DFT results

* AgInTe2 in I-42d: GGA-PBE ρ 5.66 g/cm^3, energy relative to competing phases -53 meV per atom, E_coh 2.71 eV atom⁻¹ [observed: density = 6.12 g/cm³ (chalcopyrite, X-ray), cohesive energy = 2.68 eV per atom (heat of atomization)]
* InNiHo in #189: r²SCAN ρ 9.57 g/cm^3, energy relative to competing phases 5 meV per atom, density of states at the Fermi energy 0.87 per eV per atom
* CoLiAs in #129: r²SCAN ρ 5.44 g/cm^3, energy relative to competing phases -9 meV per atom, density of states at the Fermi energy 0.54 per eV per atom
* MoTaSr₂O₆ in #87: r2SCAN+rVV10 ρ 7.05 g/cm^3, E_coh 6.57 eV atom⁻¹
* BaNi2V2O8 in R-3: r2SCAN+U ρ 4.88 g/cm^3
* UPt3 in P63/mmc: GGA-PBE ρ 18.97 g/cm^3, energy relative to competing phases -97 meV per atom, E_coh 6.46 eV atom⁻¹, density of states at the Fermi energy 1.40 per eV per atom [observed: density = 19.4 g/cm³ (hexagonal)]
* BaLi₄P₂ in #166: r²SCAN ρ 2.80 g/cm^3, energy relative to competing phases -12 meV per atom, E_coh 3.10 eV atom⁻¹
* KAs₄O₆Br in #191: rev-vdW-DF2 ρ 3.94 g/cm^3, energy relative to competing phases -30 meV per atom
* AuCuCs₂S₂ in #12: r2SCAN+rVV10 ρ 5.23 g/cm^3, energy relative to competing phases 20 meV per atom, E_coh 3.48 eV atom⁻¹
* Cs2ZrO3 in Cmcm: r²SCAN ρ 5.15 g/cm^3, energy relative to competing phases -70 meV per atom, E_coh 5.26 eV atom⁻¹ [observed: density = 5.2 g/cm³ (orthorhombic, theoretical (X-ray) density)]
* Cu₂SrO₃ in #65: r²SCAN ρ 5.51 g/cm^3
* BiSnRb in #186, NM calculation: GGA-PBE ρ 5.38 g/cm^3, E_coh 2.43 eV atom⁻¹
* BiScSe3 in P21/m, no spin: r2SCAN+rVV10 ρ 6.08 g/cm^3, E_coh 4.14 eV atom⁻¹
* InMg in #187: r²SCAN ρ 4.90 g/cm^3, energy relative to competing phases 53 meV per atom, E_coh 2.14 eV atom⁻¹, density of states at the Fermi energy 0.40 per eV per atom
* TaRbSe₃ in #36: r2SCAN+rVV10 ρ 5.89 g/cm^3, E_coh 4.59 eV atom⁻¹, density of states at the Fermi energy 0.07 per eV per atom
* UMn2Ge2 in I4/mmm: GGA-PBE ρ 9.86 g/cm^3, energy relative to competing phases 61 meV per atom, E_coh 4.51 eV atom⁻¹, density of states at the Fermi energy 1.36 per eV per atom